Calculated properties

SevenNet-l3i5+D3(BJ) (machine-learned potential) predicts that orthorhombic SnZnO2 in Pmm2, #25 (remark: without LO-TO splitting) has a highest-frequency Γ mode without LO–TO splitting of 585 cm^-1.

rSCAN predicts that tetragonal Al2CoIr in P4/mmm, #123 (-2% uniaxial strain along [110]) has a calculated band gap of 0.00 eV.